Q: What does r2SCAN+rVV10 give for NaSrAcCl6 (#102)?
A: The heat of formation is -2.66 eV per atom.

Task: estimate the DFT (r2SCAN) result for K3NaRe2O9 (#194).
Answer: heat of formation -2.02 eV per atom

Q: What does r2SCAN+rVV10 give for NaLiTeSe3 (#11)?
A: The heat of formation is -0.71 eV per atom.

Q: What does DFT (r2SCAN) give for Y4CSeS2 (P2/m)?
A: The heat of formation is -1.85 eV per atom.